Computed values

SCAN+rVV10 predicts that a neutral Te vacancy (site 2 of 5) in Pd4Te5S3 in P3m1 (36-atom cell, from the pure elements) (remark: doubtful: it includes the strain energy of another functional's geometry) has a defect formation energy of 1.02 eV.

MACE-MPA-0 (machine-learned potential) gives a neutral Bi-on-Na antisite (Bi(Na)) in rhombohedral CsNa2Bi in #166 (32-atom supercell, referenced to the pure elements) a defect formation energy of 0.67 eV.

rVV10 predicts that a neutral missing Te atom (V(Te)) (site 2 of 3) in trigonal TiPtSTe3 in #156 (24-atom supercell, referenced to the pure elements) has a defect formation energy of 1.29 eV.

HSE06 hybrid DFT gives a neutral missing Pd atom (V(Pd)) (site 3 of 4) in monoclinic BaPd8P2 in #12 (33-atom supercell, referenced to the pure elements) (remark: doubtful: it includes the strain energy of another functional's geometry) a defect formation energy of 1.49 eV.

r2SCAN meta-GGA predicts that a neutral In vacancy (site 5 of 7) in In7N6As in P1 (28-atom cell, from the pure elements) has a defect formation energy of 3.15 eV.

r2SCAN meta-GGA predicts that a neutral missing Ca atom (V(Ca)) in orthorhombic CaPdO3 in #63 (30-atom supercell, referenced to the pure elements) has a defect formation energy of 8.68 eV.

GGA-PBEsol predicts that a neutral B-on-N antisite (B(N)) in tetragonal SrRh2B2N in #139 (30-atom supercell, referenced to the pure elements) has a defect formation energy of 3.32 eV.

DFT-LDA predicts that a neutral missing P atom (V(P)) (next to 2 La and 4 Y) in tetragonal LaYP2 in #123 (32-atom supercell, referenced to the pure elements) (remark: doubtful: it includes the strain energy of another functional's geometry) has a defect formation energy of 3.16 eV.